Within anisotropic Eliashberg theory in r2SCAN, Ge2 S1 Sc3 (space group Immm) is found to have a superconducting temperature by anisotropic Eliashberg theory in r2SCAN, with any correction for spin-orbit coupling of 0.0 K.
Sr3Si2As4 (space group C2/c) was studied in G0W0@r2SCAN, where its electrons' onset of fast impact ionisation by G0W0 equals 5.35 eV, its theoretical band gap by G0W0, as the ionisation rates use it equals 1.90 eV and its lifetime of electrons 15 eV above the conduction bottom by G0W0 equals 0.44 fs.
Sc5Ga2Sb (space group I4/mcm) was studied in r2SCAN+rVV10, where its density equals 4.74 g/cm³, its energy above competing phases equals 9 meV/atom, its cohesive energy equals 4.48 eV/atom and its states at Fermi level equals 0.82 per eV per atom.
Within r²SCAN, Ag1 In1 Mn1 Te3 (space group I4̄2d) is found to have a volume of 33.1 Å³ per atom.